DFT results

Compound  Symmetry  Case  Functional  Remark  Result
gaseous methoxytrimethylsilane (SiMe3(OMe))  -  Si atom (bonded to O and 3 C), isolated molecule  HSE06 ΔSCF on r2SCAN+rVV10 geometries  -  silicon 2p3/2 ionisation energy referred to the vacuum level and calibrated against one measured line 106.34 eV; Si 2p3/2 binding energy shift relative to Si bonded to 4 H in gas-phase SiH4 -0.76 eV
polar orthorhombic (Pca21) ZrO2 with Al on 6.25% of the cation sites and compensating vacancies on 1.56% of the O sites  -  (111) film at +1% biaxial strain, one quasi-random Zr30Al2O63 cell, uniform polarization reversal with oxygen crossing the cation planes, through Pbcm  r2SCAN+rVV10  -  average anion displacement during polarization switching, measured against the cations 0.803 angstrom; anion effective charge Z_eff averaged over its displacement -2.01 e
isolated neutral Li–Mo atom pair  -  lowest electronic state found, head-on collision, by centre-of-mass energy  scalar-relativistic CCSD(T)  not checked against measurements; less sure, as one determinant describes the pair poorly  distance of closest approach r0 at E = 1 eV 1.822 angstrom; distance of closest approach r0 at E = 3 eV 1.604 angstrom
amorphous 5:1:3 indium-gallium-zinc oxide  -  In atom (bonded to 6 O; to 5 O without the defect; 2.71 Å from the defect) at an O vacancy holding two H (charge +2; as one H on metal and a hydroxyl; the missing O was bonded to 3 In and 1 Zn; nearest metals In at 2.0 Å, In at 2.5 Å, In at 2.6 Å, Zn at 2.6 Å and In at 3.6 Å)  r2SCAN meta-GGA  not checked against measurements; a learned potential made the glass; without the cell's charged background, about 0.2 eV higher per unit of positive charge; with the core hole its sign may differ  initial-state In 1s binding energy relative to the average for indium in the defect-free film -0.04 eV; In 1s binding energy shift in the initial-state approximation, relative to the same atom without the defect 0.34 eV
Sc3Ni4Ge4  Immm  r2SCAN structure, axes a < b < c  HSE06 + Boltzmann transport with a constant mean free path  not checked against measurements  three-axis-averaged transverse orbital Δρ/ρ(0) at Bℓ = 100 T nm (ℓ the mean free path) 3.1 %; three-axis-averaged transverse orbital Δρ/ρ(0) at Bℓ = 1000 T nm (ℓ the mean free path) 62 %; ordinary (orbital) longitudinal magnetoresistance averaged over three axes at a field–mean-free-path product of 100 T nm 1.5 %; ordinary (orbital) longitudinal magnetoresistance averaged over three axes at a field–mean-free-path product of 1000 T nm 27 %
fluorinated monoclinic ZrO2(-111), with 18.0 F per nm²  -  surface Zr atom (bonded to 5 F and 3 O; 1.8 Å below the surface's top heavy atom; one of 3 alike)  HSE06 ΔSCF on r2SCAN+rVV10 geometries  its lab check passed, but had no case like this; the surface is metastable, as it has a lower form; less sure for a transition metal in a compound  Zr 3d5/2 binding energy shift relative to the substrate peak 0.90 eV
reaction Rh(acac)2* + H* → Rh(acac)* + Hacac* on Si-terminated MnP-type RhSi(011) (axes b < a < c)  -  Hacac: acetylacetone (enol), acac: acetylacetonate  harmonic transition-state theory on rev-vdW-DF2  this method missed its lab check on barriers  log₁₀(k1/s⁻¹), forward step, per site with θ = 1 for each adsorbed reactant, T = 200 °C 0.3; log₁₀(k1/s⁻¹), forward step, per site with θ = 1 for each adsorbed reactant, T = 300 °C 2.5; log₁₀(k1/s⁻¹), forward step, per site with θ = 1 for each adsorbed reactant, T = 400 °C 4.1; log10 of the reverse rate coefficient in s⁻¹ per surface site at 300 °C, for unit coverages of the reacting species 2.1
anatase-phase TiO2 in which 1 Lu and 1 Ta replace Ti atoms in a cell of 8 formula units  -  lowest arrangement found, stress-free, space group P2  r2SCAN+rVV10  not checked against measurements; its symmetry isn't settled  avg. bond distance for Ti 1.955 angstrom; minimum bond length around Ti 1.862 angstrom; ECoN(Ti) 5.9; largest titanium shift from the ideal position 0.15 angstrom; avg. bond distance for Lu 2.119 angstrom; minimum bond length around Lu 2.082 angstrom
surface-hydroxylated m-HfO2(-111) (2.3 OH_t and 2.3 OH_br per nm²)  -  Si atom (bonded to 3 H and N; one of 2 alike) of intact adsorbed trisilylamine, coverage 0.76 per nm²  PBEsol ΔSCF on r2SCAN+rVV10 geometries  its lab check passed, but had no case like this  EB(Si 2p3/2) (adsorbate-free surface E_vac = 0, calibrated to one experimental line) 105.44 eV
amorphous In-Ga oxide (In:Ga = 3:1)  -  O atom (bonded to 2 In and 1 Ga at 1.83 to 2.09 Å), defect-free, quenched sample 1  r2SCAN with semicore states  such values missed their lab check; a learned potential made the glass  ¹⁷O C_Q 5.36 MHz
Σ3 (22-1)‖(001)[1-10] asymmetric tilt grain boundary in CsCl-type NiAl  -  -  PBEsol + Landauer transport  the same calculation in r2SCAN missed its lab check on pure metals' clean boundaries  RA 0.701 fΩ m²; mean probability of electron backscattering into the (22-1) grain for incidence from that grain 43.9 %; mean probability of electron backscattering into the (001) grain for incidence from that grain 39.8 %; specific Landauer conductance (per unit area) 0.5970 ×10¹⁵ S/m²
free-standing wz-ZnO(0001) (bulk space group P6_3mc, thickness of 4 cation layers)  -  2×2 cell, with 2 × (OH⁻ added on the positive face and H⁺ added on the negative face) per 36 Å² cell  r2SCAN+rVV10  not checked against measurements  layer-averaged bond length for cation layer 1 (layer 1 at the positive polar face) 2.030 angstrom; layer-averaged bond length for cation layer 2 (layer 1 at the positive polar face) 1.974 angstrom; layer-averaged bond length for cation layer 3 (layer 1 at the positive polar face) 1.972 angstrom; layer-averaged bond length for cation layer 4 (layer 1 at the positive polar face) 1.956 angstrom